Na2MgCl4 (space group Pbam) by r2SCAN shifted to the HSE06 gap -> refractive index at long wavelengths 1.64, electronic permittivity 2.69, refractive index at 589 nm 1.66, birefringence at long wavelengths 0.001, birefringence at 589 nm 0.001, Abbe number 50 [lab value: refractive index 1.579 (at 589 nm, least principal value)]
CeAgTeSe (space group R-3m, no. 166) by r2SCAN+rVV10 -> electron density of states mass 18 m_e, effective density of conduction states at 300 K 1.9e+21 per cm³, distance to the next conduction band of its spin 0.00 eV, hole mass 14 m_e, hole density of states mass 8.9 m_e, effective density of valence states at 300 K 6.7e+20 per cm³